First-principles data

Crystal  Space group  Case  Functional  Result  lab value
TlLa₅Se₄  I4/m, #87  -  r2SCAN  unit cell dimension a 9.827 Å; cell length c 6.192 Å; ρ_calc 6.747 g/cm³; mean nearest-neighbour distance 3.074 Å; average bond length from Se to its 6 closest atoms 3.095 Å  -
IrMgP  P6̄2m, #189  substitutional arsenic impurity at the phosphorus site (AsP) (next to 3 Ir and 6 Mg), 5.56% As-doped  r2SCAN  unit cell dimension a 6.369 Å; cell length c 3.767 Å; mean dopant–neighbour distance over the 9 closest atoms 2.660 Å; volume change per atom 0.896 %  -
LaBaTe₂  P6₃/mmc, #194  -  r2SCAN  unit cell dimension a 4.683 Å; cell length c 16.14 Å  -
WAs₂  C2/m, #12  substitutional manganese impurity at the tungsten site (MnW), site fraction 1/12  r2SCAN  unit cell dimension a 9.110 Å; lattice parameter b 3.363 Å; cell length c 7.685 Å; mean dopant–neighbour distance over the 11 closest atoms 2.829 Å; volume change per atom 0.347 %  -
Ga₅InP₂As₄  Pmm2, #25  substitutional cadmium impurity at the gallium site (CdGa) (site 1 of 5), site fraction 1/10  r2SCAN  unit cell dimension a 4.020 Å; lattice parameter b 4.016 Å; cell length c 17.21 Å; mean dopant–neighbour distance over the 4 closest atoms 2.537 Å; volume change per atom 1.700 %  -
B1 SrO  -  substitutional cerium impurity at the strontium site (CeSr), site fraction 1/16  PBEsol  unit cell dimension a 5.120 Å; mean dopant–neighbour distance over the 6 closest atoms 2.434 Å; volume change per atom -0.786 %  -
ordered GaP₀.₁₂₅As₀.₈₇₅  R3, #146  substitutional silicon impurity at the gallium site (SiGa) (site 2 of 4), site fraction 1/16  r2SCAN  unit cell dimension a 9.812 Å; cell length c 11.96 Å; mean dopant–neighbour distance over the 4 closest atoms 2.454 Å; volume change per atom 0.023 %  -
HgAs₂  P3̄m1, #164  -  PBEsol  unit cell dimension a 3.701 Å; cell length c 5.654 Å; ρ_calc 8.677 g/cm³; mean nearest-neighbour distance 2.704 Å; closest atom–atom distance 2.546 Å  -
GaNiZr  P6̄2m, #189  -  r2SCAN  unit cell dimension a 6.848 Å; cell length c 3.444 Å  -
cinnabar (HgS)  -  -  r²SCAN+rVV10  unit cell dimension a 4.163 Å; cell length c 9.540 Å  a = 4.149, c = 9.495 Å (cinnabar, 298 K, X-ray diffraction)
Mo₃Nb₂Ti  Cmm2, #35  -  r2SCAN  unit cell dimension a 3.194 Å; lattice parameter b 4.541 Å; cell length c 13.66 Å; ρ_calc 8.738 g/cm³; mean nearest-neighbour distance 2.726 Å; closest atom–atom distance 2.694 Å  -
ScNi4Ga  F-43m  Mn substituting for Ni, 1 in 16  r2SCAN  unit cell dimension a 6.732 Å; mean dopant–neighbour distance over the 6 closest atoms 2.367 Å; volume change per atom 1.339 %  -
H₃CdSBr₃  P1, #1  -  rev-vdW-DF2  unit cell dimension a 4.512 Å; lattice parameter b 6.244 Å; cell length c 6.601 Å; ρ_calc 3.471 g/cm³; mean nearest-neighbour distance 1.934 Å; average bond length from S to its 3 closest atoms 1.407 Å  -
AlGaBP₃  P3m1, #156  substitutional germanium impurity at the boron site (GeB) (site 1 of 2), site fraction 1/6  r2SCAN  unit cell dimension a 3.684 Å; cell length c 18.29 Å; mean dopant–neighbour distance over the 4 closest atoms 2.487 Å; volume change per atom 2.637 %  -
Zn₃PdY₃Ge₂  P31m, #157  -  r2SCAN  unit cell dimension a 6.941 Å; cell length c 4.220 Å  -
Pt₂ZrMg₃  Pmc2₁, #26  -  r2SCAN  unit cell dimension a 4.192 Å; lattice parameter b 8.164 Å; cell length c 6.542 Å  -
Cu2HgSiS4  Pmn21  Cr substituting for Hg, 1 in 4  r2SCAN  unit cell dimension a 7.625 Å; lattice parameter b 6.374 Å; cell length c 6.247 Å; mean dopant–neighbour distance over the 4 closest atoms 2.431 Å; volume change per atom -1.237 %  -
Al₂In₅SiSb₆  P1, #1  pair in the far arrangement  r2SCAN  unit cell dimension a 7.813 Å; lattice parameter b 7.788 Å; cell length c 16.14 Å; minimum distance between the two silicon atoms 7.675 Å  -
GeBi₂Se₄  R3̄m, #166  with +0.8% equibiaxial strain parallel to (0001) in the ordered crystal's frame  PBEsol  unit cell dimension a 3.890 Å; cell length c 39.63 Å  -
spinel CdIn2O4  Fd-3m  -  HSE06  unit cell dimension a 9.190 Å  a = 9.165 Å (spinel)
zircon-type VYO₄  -  substitutional bromine impurity at the oxygen site (Br_O), site fraction 1/24  PBEsol  unit cell dimension a 7.169 Å; cell length c 6.324 Å; average distance from the dopant site to its nearest neighbor 2.339 Å; volume change per atom 2.958 %  -
GaCrB₂O₆  R3̄, #148  -  r2SCAN  unit cell dimension a 4.586 Å; cell length c 14.25 Å  -
Sb₈Te₃  C2/m, #12  substitutional sulfur impurity at the tellurium site (STe) (6-fold site), site fraction 1/9  r²SCAN+D3(BJ)  unit cell dimension a 7.422 Å; lattice parameter b 4.289 Å; cell length c 21.63 Å; mean dopant–neighbour distance over the 6 closest atoms 3.020 Å; volume change per atom -1.008 %  -
Hf2InTe4  P2/m  -  r2SCAN  unit cell dimension a 6.948 Å; lattice parameter b 4.019 Å; cell length c 8.567 Å  -